Computed values

GGA-PBEsol gives a single Ti adatom at a close-packed step of Rh(100) (remark: the same calculation in r2SCAN+rVV10 missed its lab check on barriers) an upper-terrace diffusion barrier (hopping) of 0.752 eV, an E_d for hopping along the lower side of the step edge of 0.679 eV, a descent saddle-point energy for the hop mechanism, relative to the upper-edge adsorption site of 1.316 eV, an Ehrlich–Schwoebel barrier for hopping (step-descent saddle energy minus terrace saddle energy) of 0.806 eV, a step-descent barrier by exchange, from the upper step edge of 0.835 eV and an ESB for descent by exchange (descent transition state relative to terrace transition state) of 0.325 eV.

r²SCAN+rVV10 gives a single Ir adatom at an A step (with a square microfacet) of Al(111) (remark: this method missed its lab check on barriers; the adatom is metastable, as it's lower once it enters or rearranges the surface; it may sink or react before it hops) an upper-terrace diffusion barrier (hopping) of 0.230 eV and an E_d for hopping along the lower side of the step edge of 0.959 eV.

GGA-PBEsol predicts that a single Sb adatom at a square-microfacet (A-type) step on the Re(0001) surface (remark: the same calculation in r2SCAN+rVV10 missed its lab check on barriers) has an upper-terrace diffusion barrier (hopping) of 0.100 eV, an E_d for hopping along the lower side of the step edge of 0.851 eV, a descent saddle-point energy for the hop mechanism, relative to the upper-edge adsorption site of 0.397 eV, an Ehrlich–Schwoebel barrier for hopping (step-descent saddle energy minus terrace saddle energy) of 0.340 eV, a step-descent barrier by exchange, from the upper step edge of 0.751 eV and an ESB for descent by exchange (descent transition state relative to terrace transition state) of 0.694 eV.

GGA-PBEsol gives an isolated Ag atom adsorbed at the B-type ledge of Ru(0001) (triangular microfacet geometry) (remark: the same calculation in r2SCAN+rVV10 missed its lab check on barriers) an upper-terrace diffusion barrier (hopping) of 0.080 eV, an E_d for hopping along the lower side of the step edge of 0.431 eV, a descent saddle-point energy for the hop mechanism, relative to the upper-edge adsorption site of 0.559 eV and an Ehrlich–Schwoebel barrier for hopping (step-descent saddle energy minus terrace saddle energy) of 0.535 eV.

GGA-PBEsol gives an isolated Ru adatom at a close-packed step edge of Pd(100) (remark: the same calculation in r2SCAN+rVV10 missed its lab check on barriers; the adatom is metastable, as it's lower once it enters or rearranges the surface) an upper-terrace diffusion barrier (hopping) of 1.186 eV, an E_d for hopping along the lower side of the step edge of 0.791 eV, a descent saddle-point energy for the hop mechanism, relative to the upper-edge adsorption site of 1.510 eV, an Ehrlich–Schwoebel barrier for hopping (step-descent saddle energy minus terrace saddle energy) of 0.418 eV, a step-descent barrier by exchange, from the upper step edge of 0.347 eV and an ESB for descent by exchange (descent transition state relative to terrace transition state) of -0.745 eV.

RPBE gives a single Bi adatom at a B step (with a triangular microfacet) of Pt(111) (remark: the same calculation in r2SCAN+rVV10 missed its lab check on barriers) an upper-terrace diffusion barrier (hopping) of 0.237 eV.

r²SCAN+rVV10 predicts that a single Sn adatom at a close-packed step of Nb(110) (remark: this method missed its lab check on barriers; the program warned about an electronic state; the slab's magnetism may be an artefact) has an upper-terrace diffusion barrier (hopping) of 0.229 eV, a descent saddle-point energy for the hop mechanism, relative to the upper-edge adsorption site of 0.975 eV, an Ehrlich–Schwoebel barrier for hopping (step-descent saddle energy minus terrace saddle energy) of 0.719 eV, a step-descent barrier by exchange, from the upper step edge of 0.372 eV and an ESB for descent by exchange (descent transition state relative to terrace transition state) of 0.116 eV.

RPBE predicts that an isolated Hf atom adsorbed at the B-type ledge of Cu(111) (triangular microfacet geometry) (remark: the same calculation in r2SCAN+rVV10 missed its lab check on barriers; the adatom is metastable, as it's lower once it enters or rearranges the surface) has an upper-terrace diffusion barrier (hopping) of 0.055 eV, an E_d for hopping along the lower side of the step edge of 0.197 eV, a descent saddle-point energy for the hop mechanism, relative to the upper-edge adsorption site of 1.026 eV, an Ehrlich–Schwoebel barrier for hopping (step-descent saddle energy minus terrace saddle energy) of 0.970 eV, a step-descent barrier by exchange, from the upper step edge of 0.046 eV and an ESB for descent by exchange (descent transition state relative to terrace transition state) of -0.009 eV.